Calculated properties

compound; case; method; remark; result
isolated Au adatom at the B-type step (triangular microfacet) on Pt(111); -; r²SCAN+rVV10; the slab's magnetism may be an artefact; energy at the step's foot relative to the terrace -0.728 eV
zinc blende Si0.5Ge0.5; Re atom occupying a Si lattice site, an ordered alloy, charge +1, spin 1, about Td symmetry, nucleus: Si with 4 Ge at 2.40 Å, 7.85 Å from the atom with the most spin, mean of 12 alike; HSE06; "a mean over unlike nuclei or directions; the isotropic part lacks core polarization"; "principal ²⁹Si hyperfine value (smallest in size) -0.36 MHz; principal ²⁹Si hyperfine value (middle in size) -0.55 MHz; principal ²⁹Si hyperfine value (largest in size) -0.68 MHz"
ferroelectric Pca2_1 Hf0.5Zr0.5O2(001) film sandwiched between Ta-terminated TaN(111) electrodes under short-circuit conditions; 8 cation planes thick, ordered alloy, rock-salt TaN strained to fit the film, abrupt single-domain model, polarization counted from cubic fluorite, with 1/2 O removed and 1/2 F added for each outermost cation at its top interface, polarized away from the top interface; PBEsol on r²SCAN+rVV10 geometries; "not checked against measurements; an electrode reconstructed in the reference capacitor"; shift of the top interface's electron barrier from the stoichiometric interface's 0.16 eV
α-AlF3(01-12) at its sixfold site; reaction Al* + F* + SiH4(g) → AlH* + SiH3F(g) at a top Al atom (originally bonded to 6 F), 1.92 nm² cell; HSE06-D3(BJ)//r²SCAN+rVV10; not checked against measurements; reaction energy of the ligand's uptake 0.76 eV